Simulation summary

DFT (r2SCAN) predicts that an O atom (bonded to 1 In, 1 Ga and 1 Zn; 3.26 Å from the defect) at an O vacancy (charge 0; the missing O was bonded to 3 In and 1 Ga; nearest metals In at 1.7 Å, In at 2.2 Å, Ga at 2.2 Å, In at 2.3 Å and Ga at 3.5 Å) in amorphous InGaZnO4 (remark: such values missed their lab check; a learned potential made the glass; it may ionize in a larger cell) has a ¹⁷O quadrupolar coupling constant C_Q of 5.00 MHz and an EFG tensor asymmetry of 0.82.